r2SCAN+rVV10 gives the reaction Si-C + NH3 → Si-NH2 + H-C of one molecule with one Si-C bond in a-SiC:H with 42 at.% H (modeled as Si40C44H60) (at one 1.91 Å bond picked as typical, with the attacked Si bonded to 4 C, and the leaving C to 1 H and 3 Si at angles of 107°, 111° and 115° to the bond, at the transition state) (remark: the glass is a bond-switching model) a Bader charge on the attacked Si atom of 2.71 e, an AIM charge on the departing carbon atom of -1.89 e, a Bader charge of the nitrogen from the molecule of -1.49 e and a net Bader charge on the transferring H of 0.41 e. r²SCAN predicts that H_O in a-InSnO (In:Sn = 9:1) (charge: 0, H–In bond: 1.79 Å, nearest O to H: 2.59 Å) (remark: a learned potential made the glass) has a Bader atomic charge of H of -0.43 e.